Calculated properties

Compound; Symmetry; System; Theory; Remark; Average electron effective mass [m₀]
BaSiCl6; Fm-3m; -; GLLB-SC; -; 0.64
GaAl4AsSb4; Cm; -; DFT-r2SCAN; -; 0.22
SeO2; P2_12_12_1; -; HSE06+D3; doubtful; 1.24
Ta2MoO8; Cmm2; +2.4% biaxial strain in the (100) plane; DFT-PBEsol; doubtful: the k-points may have missed a band edge, or a crossing of bands; 2.96